DFT results

According to r2SCAN-D4//ωB97X-D3(BJ), gaseous BrNO (name: nitrosyl bromide) (remark: not checked against measurements) has an ionisation energy (vertical) of 10.57 eV, an adiabatic ionisation energy of 10.15 eV, a vertical electron affinity (VEA) of 1.37 eV and an adiabatic EA with the anion optimized to a complex of weakly interacting fragments of 2.13 eV. According to harmonic transition-state theory on RPBE//rev-vdW-DF2, the reaction AlH(N(CH3)3)* → Al(N(CH3)3)* + H* on Al-terminated γ-TiAl(110) has a 200 °C forward rate constant, log10(k/s⁻¹) of 10.4, a 300 °C forward rate constant, log10(k/s⁻¹) of 10.9, a 400 °C forward rate constant, log10(k/s⁻¹) of 11.3 and a log10 of the reverse rate constant in s⁻¹ at 300 °C, per site at unit coverages of 8.3. According to r2SCAN+rVV10, Pca2₁ Hf0.5Zr0.5O2 with 6.25% La on cation sites, compensated by vacancies on 1.56% of O sites (clamped to the polar phase's (001) plane at -2% biaxial strain, in its own lowest orientation, one quasi-random Hf15Zr15La2O63 cell) has a Bader charge of La (average) of 2.14 e, a Bader charge of Hf (average) of 2.73 e, a Bader charge of Zr (average) of 2.68 e and a Bader charge of O (average) of -1.35 e. At the HISS level, a pair made of a missing O atom and H in an interstitial position in β-gallium sesquioxide (C2/m) (on the O site with 3 Ga neighbours at a mean 1.91 Å, net spin 0 μB at charge +3 and 1 μB at charge +2, in a metastable form at charge +3) (remark: it has rearranged away from the named sites; one charge is never the lowest (negative U); the pair isn't bound at some charges; one vibration describes it poorly; the host also self-traps holes; from an extrapolated curve; such barriers missed their lab check, and real ones can be far lower) shows an Eb (Marcus), hole capture, q = +2 of 0.12 eV. At the detailed balance with unit sticking on rev-vdW-DF2 level, HCN on Si-terminated h-MoSi2(10-11) (remark: this method missed its lab check on binding energies) shows a log10 k_des (s⁻¹) at 200 °C of -3.9, a log10 k_des (s⁻¹) at 300 °C of -0.2 and a log10 k_des (s⁻¹) at 400 °C of 2.4. According to r2SCAN-D4//ωB97X-D3(BJ), the gas-phase reaction MoOF4 + HOSiH2OSiH2OH → MoO(OSiH2OSiH2OH)F3 + HF (second reactant: a molecular model of a pair of neighbouring silanols; surface modeled: silica) (remark: not checked against measurements; the new group bends back onto the metal, which a surface may not allow) has an enthalpy change from reactants to products at 298 K of -36.8 kJ/mol. According to scalar-relativistic Hartree-Fock, a free pair of neutral vanadium and lutetium atoms (lowest electronic state found, spin-unrestricted) (remark: unlike r2SCAN's) has a N↑ − N↓ at 1.2 Å separation of 4, a N↑ − N↓ at 1.3 Å separation of 4, a N↑ − N↓ at 1.4 Å separation of 4, a N↑ − N↓ at 1.5 Å separation of 6, a N↑ − N↓ at 1.6 Å separation of 6 and a N↑ − N↓ at 1.8 Å separation of 6. According to rev-vdW-DF2//r2SCAN+rVV10, the reaction O-H* + HfCp2Me2 → O-Hf(C5H5)2Me* + CH4 (HfCp2Me2 = bis(cyclopentadienyl)dimethylhafnium) at a full inhibitor layer of butanethiol (bound by BuSH + OH* → C4H9S* + H2O; 3.3 per nm²) on amorphous HfO2 surface with an OH density of 6.7 nm⁻² (1.19 nm² cell) (remark: not checked against measurements; a surface atom is drawn up, over an unknown barrier; one patch of a glass that a learned potential made) has an E(adsorbed products) − E(separated reactants) of -0.32 eV. At the DFT (r2SCAN) level, H interstitial in amorphous In-Ga-Zn-O (In:Ga:Zn = 2:2:1) (168-atom sample no. 8) (remark: a learned potential made the glass; not checked against measurements; the RPA puts such levels lower in energy) shows an Ec − E(+1/-1) between the ground-state sites of the two charge states (q = -1: hydride only) of -0.96 eV and an energy separation EC − ET for the +1/-1 transition between the lowest-energy sites of the two charge states of -0.79 eV. At the r2SCAN+rVV10 level, the reaction Ge-H* + BuSH → Ge-SBu* + H2 (BuSH = butanethiol) on Ge(100)-(2×1) with H-Ge-Ge-H surface dimers (one H per dimer atom) (1.28 nm² cell) (remark: not checked against measurements) shows an E(adsorbed products) − E(separated reactants) of -0.74 eV, a reaction energy including product desorption, relative to the separated reactants of -0.70 eV and a product desorption energy of 0.04 eV. According to r2SCAN+rVV10, the monoclinic Hf0.5Zr0.5O2 (P21/c) (100) surface (with water at a chemical potential of -1.5 eV from a free molecule's energy at 0 K, lowest termination found) (remark: not checked against measurements) has a water coverage of 7.3 H2O per nm². At the r2SCAN-D4//ωB97X-D3(BJ) level, the gas-phase dissociative ionization e⁻ + SbH2(OEt) → SbH(OEt)⁺ + H + 2 e⁻ (remark: not checked against measurements) shows a 0 K thermochemical threshold energy of 10.32 eV. According to r2SCAN ΔSCF on HSE06 geometries, an O atom (bonded to 2 Si at 1.63 to 1.64 Å with an angle of 132°; 2.5 Å from the defect's centre; 2.8 Å into the amorphous SiO2 from the interface) at an O vacancy (charge 0; 2.7 Å into the amorphous SiO2 from the interface) in a stack of model 3 of the SiO2/Si(001) interface (remark: atoms' shifts narrowly missed their lab check; one small model of the interface) has a ΔBE (O 1s, same atom, with defect minus without) of -0.32 eV. At the LAK ΔSCF on r2SCAN geometries level, an O atom (of a hydroxyl; neighbours Zn at 1.97 Å (which has 4 O), In at 2.13 Å (6 O); H at 0.986 Å; 0.99 Å from the defect) at interstitial H (charge +1; as a hydroxyl; nearest metals Zn at 2.6 Å, In at 2.6 Å, In at 2.8 Å, Zn at 2.8 Å and Ga at 3.0 Å) in amorphous InGaZnO_x (In/Ga/Zn molar ratio 1/1/2) (remark: a learned potential made the glass; without the cell's charged background, about 0.2 eV higher per unit of positive charge) shows an O 1s core-level binding energy shift relative to the O average in the defect-free film of 1.17 eV. According to r2SCAN+rVV10, the band of the skeletal bend at CH bonded to two C (mixed with the skeletal bend at CH bonded to two C and Cu; skeletal bend at C bonded to two C and N; the highest in wavenumber of 5 such; one mode per cell) at the reacting site after the step aniline → NHPh* + H* (aniline dissociates at a bond to H) on bare Cu(111) (0.9 nm² cell) (remark: not checked against measurements; the product may have lower forms) has an absolute IR intensity A per cell (E-field perpendicular to the surface) of 0.3 km/mol. At the r2SCAN+rVV10//rev-vdW-DF2 level, RuO(CH2CHCHCH2)* → Ru(CH2CHCHCH2)* + O* on Ru(10-11) (remark: this method puts whole depositions too far uphill) shows a reaction energy for separately adsorbed reactants and products of -0.22 eV. At the PBEsol ΔSCF on HSE06+D3(BJ) geometries level, an S atom (bonded to 3 Mo at 2.39 Å; 1.6 Å into the monolayer MoS2 from the interface) in a stack of amorphous Al2O3 on monolayer MoS2 (remark: atoms' shifts narrowly missed their lab check; one small model of the interface) shows a core-level S 2p binding-energy shift (relative to the mean line inside the monolayer MoS2) of 0.00 eV, an initial-state part of the S 2p shift (relative to the mean line inside the monolayer MoS2) of 0.00 eV and a final-state (screening) part of the S 2p shift (relative to the mean line inside the monolayer MoS2) of 0.00 eV. According to r2SCAN+rVV10//rev-vdW-DF2, direct dissociation of CN* to adsorbed C and adsorbed N over Ni(111) (remark: the same calculation in rev-vdW-DF2 missed its lab check) has a barrier height from the adsorbed reactant to the transition state of 2.25 eV. According to DFT (r2SCAN), an O atom (bonded to 2 In and 1 Ga; 2.59 Å from the defect) at an O vacancy (charge +2; the missing O was bonded to 2 In and 2 Zn; nearest metals Zn at 2.2 Å, Zn at 2.4 Å, In at 2.5 Å, In at 2.7 Å and Ga at 2.9 Å) in amorphous InGaZnO_x (In/Ga/Zn molar ratio 2/1/1) (remark: such values missed their lab check; a learned potential made the glass; includes a lasting rearrangement of the glass) has a C_Q(¹⁷O) of 4.49 MHz and an electric field gradient asymmetry parameter of 0.17. At the PBEsol ΔSCF on HSE06 geometries level, the mean line of the regular O atoms inside the amorphous HfO2 in a stack of bilayer of a-HfO2 on top of a-InGaZn4O7 (remark: one small model of the interface; includes this model's interface dipole) shows an O 1s core-level binding energy referenced to the a-InGaZn4O7 VBM (calibrated against one experimental line) of 528.55 eV. At the ωB97M(2)//PBE0-D3(BJ) level, the gas-phase reaction CH2CHCHO → CH2CH + HCO (remark: not checked against measurements) shows a molar enthalpy of reaction at 298 K of 406.9 kJ/mol. According to DFT (r2SCAN), Ce-doped Pca21 ZrO2, 12.5% of cation sites, with (010)-layered dopants occupying adjacent cation planes in sequence (stress-free, Zr28Ce4O64 cell, lowest unconstrained path found for polarization reversal in 32 formula units) (remark: not checked against measurements) has a polarisation switching barrier of 18.8 meV per formula unit. At the r2SCAN+rVV10//rev-vdW-DF2 level, Rh(cyclo[C(CHCH3)CHCHCHCH]) adsorbed on Rh(111) precovered with 4.0 N per nm² (1.01 nm² cell) (remark: the same calculation in rev-vdW-DF2 missed its lab check on clean surfaces; the slab's lower magnetic state isn't used; it binds differently on the clean surface) shows an adsorption energy relative to that on the clean surface (positive = destabilized) of 0.27 eV. At the r2SCAN+rVV10 level, an inhibitor layer of chlorotrimethylsilane (bound by SiMe3Cl + H* → SiC3H9* + HCl) on non-crystalline Si3N4 with 4.3 surface NH2 and 4.3 surface NH per square nanometer (1.16 nm² cell, 0.9 molecules per nm²) (remark: one patch of a glass that a learned potential made; the slab has a lower form; this layer may not form) shows a mean Si–N bond distance between adsorbate and surface of 1.72 Å, a mean charge of a molecule's largest adsorbed fragment from Bader analysis of 0.79 e and a dipole moment change per cell with respect to the uninhibited surface (positive end outward = positive) of -0.14 e Å.